Computed values

DD-PBE0 on HSE06 geometries predicts that a Ca atom occupying a Ga lattice site next to a Fe atom occupying a Ga lattice site (Ca_{Ga}–Fe_{Ga}) in gallium nitride (charge -1, spin 5/2, about Cs symmetry, nucleus: Ga with 4 N at 1.95 to 1.96 Å, 3.16 Å from the atom with the most spin) has a ⁶⁹Ga nuclear quadrupole coupling eQV_zz/h of 1.34 MHz and a spin density integrated over the atom's Voronoi cell of 0.008 electrons. PBEsol ΔSCF on HSE06+D3(BJ) geometries gives an O atom (bonded to 4 Hf at 2.10 to 2.40 Å; 2.5 Å from the defect's centre; 3.1 Å into the amorphous HfO2 from the interface) at an O vacancy (charge 0; 4.2 Å into the amorphous HfO2 from the interface) in a stack of single-layer WSe2 with an amorphous HfO2 overlayer (remark: atoms' shifts narrowly missed their lab check; one small model of the interface) a defect-induced shift in the O 1s binding energy of the same atom of 0.06 eV, an O 1s chemical shift due to initial-state effects, relative to the same atom in the defect-free system of 0.15 eV and a final-state (screening) contribution to the O 1s binding energy shift relative to the same atom in the defect-free structure of -0.09 eV. r2SCAN on r2SCAN+rVV10 geometries predicts that a Mo atom (bonded to 2 O and 2 Cl, and to As of the surface) of intact adsorbed MoO2Cl2 on bare In0.5Ga0.5As(110) surface (at a coverage of 0.69/nm²) (remark: the alloy is an ordered stand-in; less sure, as electrons probably drifted into a level that the hole pulls down) has a Bader atomic charge q(Mo) in the core-hole final state, hole charge counted of 1.87 e and a number of electrons gained by the adsorbate on core-hole formation from Bader analysis, which overestimates the charge transfer of 0.84. DFT-PBEsol gives the band of the bend of NH bonded to two Si (one mode per cell) at the reacting site after the step N-H* + SiMe3(NMe2) → N-SiMe3* + HNMe2 on NH2/NH-terminated β-Si3N4(10-10) (4.5 NH2 nm⁻², 4.5 NH nm⁻²) (1.3 nm² supercell) (remark: not checked against measurements; the product may have lower forms) an IR intensity per cell with the field normal to the surface of 60 km/mol. HSE06-D3(BJ)//r2SCAN+rVV10 with a ωB97M-V cluster correction gives the etch step (*Si)GeF3 + HF(g) → *SiH + GeF4(g) (HF breaking the last Ge-Si back bond; once the site has reacted with 2 F2) on (100) surface of Si0.5Ge0.5 in the 2×1 reconstruction with one F at each end of every dimer (at the Ge that starts bonded to F at 1.70, F at 1.76, F at 1.76, F at 2.27 and Si at 2.37 Å, whose 2.37 Å bond breaks, 1.22 nm² cell) (remark: not checked against measurements; one random arrangement of the alloy) a pre-reaction adsorption energy (negative = favorable) of -0.29 eV. DFT-r2SCAN predicts that an In atom (with a share of the trapped electrons; neighbours O at 2.10, 2.15, 2.21 and 2.58 Å; H at 2.30 Å; nearest metal In at 2.87 Å; 1.75 Å from the defect) at an O vacancy holding one H (charge -1; as H on metal; the missing O was bonded to 3 In; nearest metals In at 1.8 Å, In at 2.1 Å, In at 2.7 Å, In at 3.5 Å and In at 3.6 Å) in amorphous In-Zn-O with In:Zn = 2:1 (remark: such values missed their lab check, which had only other elements; a learned potential made the glass; it may ionize in a larger cell; metals trap two of the electrons, and in HSE06 such forms are almost never as stable as charge +1) has a ¹¹⁵In quadrupole coupling C_Q (eQV_zz/h) of -208 MHz and a η (EFG) of 0.59. r2SCAN+rVV10 gives a Cl atom (in Cl3Hf; bonded to Hf, and to 2 W of the surface) of the adsorbed product of the step HfCl4 → HfCl3* + Cl* on W(110)-(2×1)-O (θ = 1/2, 3-fold hollow sites) (at a coverage of 0.88/nm²) (remark: the product may have lower forms) a d(Cl–Hf) of 2.57 Å, a distance from Cl to the nearest surface W atom of 2.63 Å, a largest Cl(adsorbate)–W(surface) bond distance of 2.97 Å and a vertical offset Δz from the highest non-H atom of the pre-adsorption surface of 1.3 Å. HSE06 on r2SCAN geometries gives an O atom (bonded to 1 Ga and 2 Zn at 1.83 to 1.93 Å) in a-InGaZnO (In:Ga:Zn = 1:3:6) (non-defective cell, melt-quench realization 8) (remark: such values missed their lab check; a learned potential made the glass) a NQCC C_Q for ¹⁷O of 4.38 MHz. r2SCAN+rVV10//rev-vdW-DF2 predicts that the reaction SiH3SiH2* → SiH3* + SiH2* on Ni-terminated δ-Ni2Si(100) (axes b < a < c) precovered with 13.4 Si per nm² (1.05 nm² surface supercell) (remark: the same calculation in rev-vdW-DF2 missed its lab check on clean surfaces' barriers; the surface itself rearranges) has an activation barrier relative to the adsorbed reactant of 1.56 eV and a reverse activation barrier from the separately adsorbed products of 2.11 eV. DFT-r2SCAN predicts that Ca interstitial migration in rhombohedral perovskite lanthanum aluminate (path: the lowest for long-range travel along one line, charge +2) (remark: rough, as the host's stress is far from linear; a rival form or path lies close; an unconfirmed saddle; not checked against measurements) has a migration energy Em at ΔV/V0 = -1.5% (hydrostatic) of 1.477 eV, a migration energy Em at ΔV/V0 = +1.5% (hydrostatic) of 1.352 eV, an activation energy for migration under +2% biaxial strain in the (001) plane of 0.957 eV, a migration energy at -1% strain under uniaxial stress along [100], most favorable orientation of 1.488 eV and a migration energy at +1% strain under uniaxial stress along [100], most favorable orientation of 1.247 eV. PW6B95-D3(BJ)//ωB97X-D3(BJ) gives the gas-phase protolysis Mo((CH3)3CN)2(N(CH3)2)2 + H2O2 → Mo((CH3)3CN)2(N(CH3)2)(OOH) + HN(CH3)2 (remark: the same calculation in ωB97M-V missed its lab check on transition metals' reaction enthalpies) an enthalpy change of the reaction at 298 K of -36.3 kJ/mol. DFT (LDA) predicts that α-In2Se3-type Al2SeTe2 QL, atomic order Te-Al-Se-Al-Te (bottom first) (relaxed from polar initial positions, fourfold metal on the lower side, sixfold on the upper) (remark: not checked against measurements) has a calculated electronic band gap of 0.98 eV. DFT-PBEsol predicts that the band of the up-and-down vibration of H bonded to three Ru (one mode per cell) at the reacting site after the step Me* → CH2* + H* (earlier: Me is adsorbed alone) on pristine Ru(0001) slab (1.0 nm² supercell) (remark: not checked against measurements; the product may have lower forms) has an IR intensity per cell with the field normal to the surface of 0.1 km/mol. DFT-r2SCAN gives an O atom (bonded to 2 In and 2 Zn; 3.13 Å from the defect) at interstitial H (charge -1; as H on metal; nearest metals Zn at 1.7 Å, In at 1.9 Å, In at 2.3 Å, In at 3.1 Å and In at 3.4 Å) in amorphous In-Zn-O with In:Zn = 5:1 (remark: such values missed their lab check; a learned potential made the glass; usually not the lowest form at this charge) a NQCC C_Q for ¹⁷O of -3.15 MHz and a η (EFG) of 0.71. HSE06 on r2SCAN geometries gives an O atom (bonded to 2 Ga and 1 Zn at 1.82 to 2.00 Å) (the higher in coupling of 2 such) in amorphous Ga-Zn-O with Ga:Zn = 5:1 (non-defective cell, melt-quench realization 8) (remark: such values missed their lab check; a learned potential made the glass) a NQCC C_Q for ¹⁷O of 5.84 MHz. DFT-r2SCAN gives a Ga atom (bonded to 5 O at 1.86 to 2.03 Å) in a-InGaZnO (In:Ga:Zn = 2:3:1) (non-defective cell, melt-quench realization 3) (remark: such values missed their lab check; a learned potential made the glass) a nuclear quadrupole coupling constant C_Q of ⁷¹Ga of -11.5 MHz and a η (EFG) of 0.85. r2SCAN-D4//ωB97X-D3(BJ) (ωB97X-V for some structures) gives the gas-phase oxidative-addition pathway from Ru(C6H6) + GeH4 to RuH(C6H6)(GeH3) (remark: the same calculation in ωB97M-V missed its lab check on transition metals' reaction enthalpies) an enthalpy change of the reaction at 298 K of -195.4 kJ/mol. PBEsol on r2SCAN geometries predicts that an interstitial Zr atom in amorphous hydrogenated silicon nitride, a-SiN:H, containing 20 at.% H (total charge +4, EF halfway between the band edges, sample mean over cells with the metal at each cell's lowest-energy site) (remark: not checked against measurements; the glass is a bond-switching model) has a formation energy in the Zr-rich limit (bulk Zr reference) of 3.78 eV and a solution energy relative to a free Zr atom of -3.01 eV. PBEsol at r2SCAN's lattice predicts that C on O's site next to interstitial Cu in alpha-Al2O3 (R-3c) (charge 0, C1 symmetry, local vibrational mode: the highest of 2) (remark: its lab check passed, but had no case like this) has a harmonic frequency of 949 1/cm. r2SCAN+rVV10 predicts that a single Ir adatom on Pt(111) with both in-plane lattice constants reduced by 3% (remark: not checked against measurements) has a hopping barrier along the easiest diffusion direction of 0.178 eV. DFT-PBEsol gives the band of the antisymmetric Hf-O stretch of O bonded to three Hf (mixed with the skeletal bend at Hf bonded to seven O; one mode per cell) at the reacting site before the step HfCl3* → HfCl2* + Cl* (earlier: HfCl4 dissociates at its bond to Cl) on clean (-111) facet of m-HfO2 (1.3 nm² supercell) (remark: not checked against measurements; rough, from few k-points) an in-plane infrared intensity Ix + Iy per cell of 700 km/mol. r2SCAN+rVV10 gives polar o-phase (Pca21) Hf0.5Zr0.5O2(001) with TaC(110) top and bottom contacts shorted together (cation-ordered monodomain film of 8 cation layers, rocksalt TaC electrodes strained to the film lattice, sharp interfaces, P relative to cubic fluorite) (remark: not checked against measurements) a zero-field out-of-plane polarisation of the structure at the film centre, referenced to the cubic fluorite phase of 42.2 μC/cm2, a D (mid-film) of 39.1 μC/cm2, an out-of-plane strain at the film center relative to bulk with the same in-plane lattice parameters of 0.4 % and an average out-of-plane polar displacement of cations relative to anions in the bulk of 0.29 Å. harmonic transition-state theory on r2SCAN+rVV10//rev-vdW-DF2 gives the reaction AlHI2* → AlHI* + I* on Al-terminated D023-ZrAl3(110) (remark: the same calculation in rev-vdW-DF2 missed its lab check on barriers) a log10 of the forward rate coefficient in s⁻¹ at 200 °C of 10.4, a log10 of the forward rate coefficient in s⁻¹ at 300 °C of 10.7, a log10 of the forward rate coefficient in s⁻¹ at 400 °C of 10.9, a base-10 logarithm of the per-site reverse rate constant in s⁻¹ at 300 °C and unit coverages of 11.8 and a log10 of the reactive uptake coefficient per gas-surface collision at T = 300 °C of 0.0. RPBE at r2SCAN's lattice gives a Li atom occupying a Zn lattice site next to H at an interstitial site (Li_{Zn}–H_{i}) in zinc selenide (q = 0, C3v) (remark: the cell may be too small) a defect bond length d_H-Se from a single-k-point calculation in the 64-site supercell of 1.489 Å and a defect bond length d_Li-H from a single-k-point calculation in the 64-site supercell of 2.523 Å.